First-principles data

- In2ZnGeN4 [Pmn21], (110) surface: HSE06, as a correction to r²SCAN+rVV10 ionisation potential at the HSE06 level 5.89 eV, HSE06 electron affinity of the most stable surface 4.15 eV
- α-bismuth oxide, (010) surface: HSE06, as a correction to r²SCAN+rVV10 ionisation potential at the HSE06 level 5.58 eV, HSE06 electron affinity of the most stable surface 2.31 eV
- SrSiF6 [Fm-3m], (100) surface: HSE06, as a correction to r²SCAN+rVV10 (remark: about 0.9 eV less on a face of like energy) ionisation potential at the HSE06 level 10.73 eV, HSE06 electron affinity of the most stable surface 1.37 eV
- PbBa3Br4F4 [P4mm], (110) surface: HSE06, as a correction to r²SCAN+rVV10 (remark: a learned potential puts a cut that couldn't be used 0.26 J/m² lower; the crystal distorts in a learned potential) ionisation potential at the HSE06 level 7.16 eV, HSE06 electron affinity of the most stable surface 2.20 eV
- FeSrTeO6 [C2], (001) surface: HSE06, as a correction to r²SCAN+rVV10 (remark: about 2.2 eV more on a face of like energy; a learned potential puts a cut that couldn't be used 0.18 J/m² lower) ionisation potential at the HSE06 level 4.76 eV, HSE06 electron affinity of the most stable surface 2.71 eV
- As2S3 (arsenic trisulfide) [P-1], (01-1) surface: HSE06, as a correction to r²SCAN+rVV10 ionisation potential at the HSE06 level 6.34 eV, electron affinity (EA) from the HSE06 hybrid functional 4.54 eV
- Y2O2Te [I4/mmm], (001) surface: HSE06, as a correction to r²SCAN+rVV10 ionisation potential at the HSE06 level 6.35 eV, HSE06 electron affinity of the most stable surface 4.69 eV
- BeZn3S4 [R3m], (11-20) surface: HSE06, as a correction to r²SCAN+rVV10 ionisation potential at the HSE06 level 6.66 eV, HSE06 electron affinity of the most stable surface 2.78 eV